Task: estimate the r2SCAN-L result for ZrTi3B2S2 in P3m1.
Answer: atomic volume 14.1 Å3/atom

Task: estimate the PET-MAD-S 1.6 (machine-learned potential) result for AuAs in Cmcm (remark: doubtful: it relaxed to a cell whose proportions differ from the given one's by over 8%).
Answer: atomic volume 21.1 Å3/atom

Q: What does GGA-PBEsol give for CdAlSbSe in R3m (-1% biaxial strain in the (0001) plane)?
A: The wavenumber of the lowest-lying optical phonon at the Brillouin zone centre (negative if imaginary) is 40.77 cm⁻¹.

Q: What does TM give for In3P2As in Imm2?
A: The m_e* is 0.04 m₀.

Q: What does PBEsol0 give for ThOsH6 in R-3m (at 2 GPa)?
A: The theoretical min. direct gap is 4.414 eV.

Q: What does MACE-MPA-0 (machine-learned potential) give for IrPt2 in C2/m?
A: The atomic volume is 15.1 Å3/atom.

Q: What does HSE give for CsNa2TaS4 in I-42m?
A: The formation enthalpy is -1.32 eV/atom.

Task: estimate the LDA+U result for Ni4SnSiO8 in F-43m.
Answer: largest atomic spin magnetic moment 1.739 μB

Task: estimate the r²SCAN result for VGaF6 in R-3 (+0.75% (0001) biaxial strain).
Answer: largest atomic spin magnetic moment 1.655 μB, strain-induced change in total energy 0.180 meV/atom and ⟨σ_∥⟩ (tension positive) 0.314 GPa

Task: estimate the PET-MAD-S 1.6+D3(BJ) (machine-learned potential) result for Ca3AtI5 in R3.
Answer: formation enthalpy -2.04 eV/atom

Q: What does HSE give for BaCu2Te2 in P-3m1 (in the SrCu2Te2 lattice) (remark: without LO-TO splitting)?
A: The top zone-centre optical mode is 154 cm⁻¹.

Q: What does PET-OMat-S (machine-learned potential) give for BaIn4GeSi2 in P4/mmm (remark: doubtful: it relaxed to a cell whose proportions differ from the given one's by over 8%)?
A: The formation enthalpy is -0.06 eV/atom.

Task: estimate the HISS result for Ir4P4Te3S in R3 (+1.5% biaxial strain in the (0001) plane) (remark: without LO-TO splitting).
Answer: top zone-centre optical mode 426 cm⁻¹

Task: estimate the LDA (VWN) result for Nb3CrC4 in Pm-3m.
Answer: net spin moment 0.24 μB/atom

Q: What does HSE give for Zr3BN in R32 (remark: doubtful: it includes the strain energy of another functional's geometry)?
A: The formation enthalpy is -1.00 eV/atom.

Task: estimate the GGA-PBEsol result for KLaPbF6 in P3.
Answer: atomic volume 15.3 Å3/atom

Q: What does RPA@r2SCAN give for ZnGa3N4 in P-43m?
A: The formation enthalpy is -0.25 eV/atom.

Task: estimate the r²SCAN result for ScYO4 in Cm.
Answer: formation enthalpy -3.17 eV/atom

Task: estimate the B1WC result for cristobalite-type aluminum phosphate in I-4.
Answer: theoretical band gap 7.51 eV
In the lab, AlPO4 (phase not stated) shows an optical gap of 8.1 eV.

Q: What does GGA-PBEsol give for Y2ScAg3 in P4/mmm (in the Y2ScCu3 lattice)?
A: The ρλ figure of merit for c-axis transport is 12.80 10⁻¹⁶ Ω m².

Task: estimate the HSE result for V5Os in Cmmm.
Answer: formation enthalpy -0.35 eV/atom

Q: What does r²SCAN give for HfZrMo4 in F-43m (in the HfZrCo4 lattice) (remark: without LO-TO splitting)?
A: The top zone-centre optical mode is 550 cm⁻¹.

Task: estimate the HISS result for AgHg2InSe2S2 in Cm.
Answer: atomic volume 26.6 Å3/atom

Task: estimate the GGA-PBEsol result for CuGeNO in Pmmn.
Answer: formation enthalpy -0.25 eV/atom